DFT results

crystal	space group	method	result
Sc₄Zr₂ZnGaC₂	I4/mmm	GGA-PBEsol	N(E) within ~0.4 eV of EF 0.439 states/eV per atom; isotropic shear modulus μ (Hill approximation) 93.14 GPa; VRH-averaged elastic modulus E 221.4 GPa; max. Γ phonon freq. (computed cell) 572.1 cm^-1; polycrystalline Poisson's ratio ν (Hill average) 0.189; longitudinal sound speed in the polycrystalline material 7.004 km s⁻¹
TaNb₂N₃	P31m	r²SCAN	N(E) within ~0.4 eV of EF 0.295 states/eV per atom
K4GaB3C4	Imm2	GGA-PBEsol	N(E) within ~0.4 eV of EF 0.157 states/eV per atom; max. Γ phonon freq. (computed cell) 1144 cm^-1; formation energy referenced to the P63/mmc phases of KBC and KGaC 125.3 meV per atom
Ta3Ru	P4/mmm	r²SCAN+SOC	N(E) within ~0.4 eV of EF 0.497 states/eV per atom